First-principles data

Formula, Case, Method, Result
the second transition state in the aqueous cleavage of the Si-Si bond of Si(SiH3)2(OH)-SiH3 (a cluster model of silicon) by water, "4 further explicit waters, in pure water, associative path; at this point: H transfer", B3LYP-D4/C-PCM, internuclear distance of the scissile Si–Si bond to the leaving group 2.537 Å; abs(ν_imag) 586 cm⁻¹
the first transition state in the aqueous cleavage of the Si-Si bond of SiH(GeH3)2-SiH3 (a cluster model of SiGe) by OH⁻, "3 further explicit waters, etchant at 1 mol/L, associative path; at this point: Si-O forms", B3LYP-D4/C-PCM, internuclear distance of the scissile Si–Si bond to the leaving group 2.333 Å; abs(ν_imag) 112 cm⁻¹; Si···O distance for the bond being formed 2.394 Å; angle of the bond being formed to the leaving-group bond 79 deg